Si_Ru substitution at the metastable configuration of the coincidence-site-lattice interface between RuAl(110) and O-terminated α-quartz SiO2(0001), substitutional at the Ru site under greatest compression, 1.26 nm² per solute, 10:6 supercell matching, rotation 0°, in-plane strain in SiO2 of 1.1% and -1% by DFT (r2SCAN) (remark: not checked against measurements; an idealized interface, with no sites tried inside the SiO2; the partner has distorted; the clean interface may be only metastable; may not be fully relaxed; the host has moments that may be an artifact; the interface was relaxed in a higher electronic state) -> E_seg vs. substitutional solute in bulk RuAl (E_seg < 0: segregation favored) 0.03 eV
bilayer of GaSe-type GaInS2 (S-Ga-In-S from the bottom) sliding from AbbA BccB to AbbA CaaC stacking, atomic planes listed from the bottom, A/B/C for anions and a/b/c for cations by rev-vdW-DF2 (remark: not checked against measurements; this method probably binds layers somewhat too strongly) -> interlayer binding energy (in AbbA BccB stacking) 16.00 meV/Å², sliding barrier (out of AbbA BccB stacking) 17.86 meV per unit cell, sliding barrier per area (out of AbbA BccB stacking) 1.479 meV/Å², sliding barrier (out of AbbA CaaC stacking) 13.87 meV per unit cell
aqueous-phase Zr–O bond scission in the ZrO2 cluster model Zr(OH)3-OZr(OH)3 by CH3COOH, 3 additional explicit H₂O, etchant at 1 mol L⁻¹, path starting with binding of the new group at the metal center by r2SCAN-D4/SMD//B3LYP-D4 (remark: this method missed its lab check; in ωB97M-V/SMD it lies below a neighboring minimum, so is no barrier from that side; includes the metal's uptake of water; the metal may hold too few waters; forms with a further bridge, which can be much lower, were left out) -> ΔG of TS2 vs. separated reactants (H transfer, 25 °C) -90.0 kJ mol⁻¹
BN (space group F-43m), interstitial H next to interstitial H, charge +1, spin 1/2, about C3v symmetry, nucleus: B with 4 N at 1.51 to 1.61 Å and 1 H at 1.57 Å, 1.57 Å from the atom with the most spin, mean of 3 alike by hybrid DFT (HSE06) (remark: this charge is never the stable one; in a test radical the isotropic part was over 25% off the all-electron value) -> smallest-magnitude principal value of the ¹¹B hyperfine tensor 27.6 MHz, principal ¹¹B hyperfine coupling constant with the second-largest absolute value 27.8 MHz, largest-magnitude principal value of the ¹¹B hyperfine tensor 31.6 MHz, core contribution to A_iso(¹¹B) 2.57 MHz
pseudomorphic Al0.25Ga0.75N/GaN(0001), N vacancy (charge -1; 1.6 Å into the GaN from the interface at the Ga face (0001) of GaN; nearest its centre are Ga at 1.8 Å, Ga at 1.8 Å and Ga at 1.8 Å) in a stack by PBEsol on HSE06 geometries (remark: atoms' shifts narrowly missed their lab check; one small model of the interface; the alloy is an ordered stand-in) -> defect-induced initial-state N 1s binding-energy shift averaged over 2 atoms 3.3 Å from the defect center (lower-valued of 2 site types at that distance) -0.53 eV, defect-induced N 1s XPS binding energy shift in the initial-state approximation, averaged over the 2 atoms forming the higher-valued of 2 sets located 3.3 Å from the center of the defect -0.46 eV, change in initial-state N 1s binding energy caused by the defect at one atom 3.4 Å from its centre -0.62 eV
bare Cu(111) slab, Si atom (bonded to 2 H and 2 N, and to 2 Cu of the surface) of intact adsorbed SiH2(NHtBu)2, θ = 0.67 nm⁻² by PBEsol ΔSCF on r2SCAN+rVV10 geometries (remark: not checked against measurements) -> core-level Si 2p3/2 binding-energy shift (relative to Si bonded to 2 H and 2 N in gaseous SiH2(NHtBu)2, after adding the adsorbate-free surface's work function) -0.46 eV
amorphous oxide of In and Ga in the atomic ratio 1:2, Ga atom (bonded to 4 O at 1.79 to 1.91 Å), defect-free, melt-quenched sample 8 by r2SCAN with semicore states (remark: such values missed their lab check; a learned potential made the glass; the sign means little, as η is near 1) -> ⁷¹Ga C_Q 12.7 MHz
wurtzite ZnO (space group P63mc), Se on O's site, in its lowest form at each charge by hybrid DFT (HSE06) (remark: not checked against measurements) -> shift of the defect formation energy on -1.5% hydrostatic volume change, q = +2, Fermi level pinned at the valence band maximum 304 meV, shift of the defect formation energy on +1.5% hydrostatic volume change, q = +2, Fermi level pinned at the valence band maximum -301 meV, strain-induced shift in formation energy under -2% in-plane biaxial strain on (001), q = +2, EF = E_VBM 542 meV, strain-induced shift in formation energy under +2% in-plane biaxial strain on (001), q = +2, EF = E_VBM -584 meV, change in defect formation energy at -1% strain under uniaxial stress along [100] for charge state +2, most favorable orientation, Fermi level at the VBM 105 meV, change in defect formation energy at +1% strain under uniaxial stress along [100] for charge state +2, most favorable orientation, Fermi level at the VBM -62 meV
bare Ir(111) slab, O atom (in Cl2MoO; bonded to Mo, and to Ir of the surface) of the adsorbed product of the step MoO2Cl2 → MoOCl2* + O*, θ = 0.98 nm⁻² by RPBE ΔSCF on r2SCAN+rVV10 geometries (remark: its lab check passed, but had no case like this; the product may have lower forms) -> BE(O 1s) relative to the Fermi edge with single-line experimental calibration 530.35 eV
the reaction SiHCl* → SiH* + Cl* on Si/Ti-terminated C54-TiSi2(131) (axes a < b < c) by RPBE//rev-vdW-DF2 (remark: not checked against measurements) -> energy of reaction with all species adsorbed separately -0.66 eV
amorphous indium gallium zinc oxide with an atomic ratio of In:Ga:Zn = 3:2:1, In atom (neighbours O at 2.08, 2.10, 2.26, 2.30 and 2.61 Å; H at 1.83 Å; nearest metal In at 3.44 Å; 1.83 Å from the defect) at interstitial H (charge -1; as H on metal; nearest metals In at 1.8 Å, In at 1.9 Å, Zn at 3.0 Å, In at 3.2 Å and Ga at 3.2 Å) by DFT (r2SCAN) (remark: such values missed their lab check, which had only other elements; a learned potential made the glass; usually not the lowest form at this charge; includes a lasting rearrangement of the glass) -> ¹¹⁵In C_Q 199 MHz, η (EFG) 0.44
bixbyite yttrium sesquioxide, N_{O}, total spin moment of 0 μB in the +1 charge state and 1 μB in the 0 charge state by hybrid DFT (HSE06) (remark: one charge is never the lowest (negative U); the spin is unsure; a lower electronic state was found; one vibration describes it poorly; such values missed their lab check) -> Huang–Rhys factor S for relaxation in charge state +1 from the geometry of charge state 0 27, 1D effective phonon energy ħΩ, charge +1, +1/0 CCD 74 meV, Huang–Rhys factor S for relaxation in charge state 0 from the geometry of charge state +1 100, 1D effective phonon energy ħΩ, charge 0, +1/0 CCD 39 meV
amorphous Ga-Zn oxide (Ga:Zn = 2:1), Zn atom (bonded to 4 O; 3.74 Å from the defect) at an O vacancy (charge +2; the missing O was bonded to 3 Ga; nearest metals Ga at 1.7 Å, Ga at 1.9 Å, Ga at 2.5 Å, Ga at 3.3 Å and Zn at 3.3 Å) by LAK on r2SCAN geometries (remark: such values missed their lab check; a learned potential made the glass; includes a lasting rearrangement of the glass; the sign means little, as η is near 1) -> C_Q(⁶⁷Zn) 19.2 MHz
Cd-doped AlSb (F-43m, 5.4×10²⁰ cm⁻³, 3.12% of Al sites substituted), periodic doping, neutral charge state, lattice vectors held at pristine r2SCAN+rVV10 values, SOC off by TASK on r2SCAN geometries (remark: not checked against measurements) -> ΔE on doping of the lowest split VBM level -0.572 eV, VBM spectral weight (lowest split component) 8 %, doping shift ΔEv of the second-lowest-energy component of the split VB edge 0.120 eV, SW of the 2nd-lowest VBM sublevel 90 %
amorphous In-Ga-Zn oxide (In:Ga:Zn = 3:1:1), O atom (bonded to 2 In and 1 Ga; 3.46 Å from the defect) at interstitial H (charge -1; as a hydroxyl; nearest metals Ga at 2.4 Å, Ga at 2.4 Å, In at 3.0 Å, In at 3.0 Å and Zn at 3.3 Å) by DFT (r2SCAN) (remark: not checked against measurements; a learned potential made the glass; metals trap two of the electrons, and in HSE06 such forms are almost never as stable as charge +1; includes a lasting rearrangement of the glass; without the cell's charged background, about 0.2 eV higher per unit of positive charge; with the core hole its sign may differ) -> O 1s BE shift (initial state only) vs. mean O BE of the defect-free film 0.19 eV, change in the atom's initial-state O 1s binding energy on introducing the defect -0.03 eV
Ge(111), with one H on each top Ge atom, etch step (*Ge)2GeBr2 + Br2(g) → (*Ge)GeBr3 + *GeBr (Br2 breaking the Ge-Ge back bond; once the site has reacted with 1 HBr), 1.25 nm² cell by HSE06-D3(BJ)//r2SCAN+rVV10 (remark: not checked against measurements) -> energy change of reaction from isolated reactants to product, best site found -0.99 eV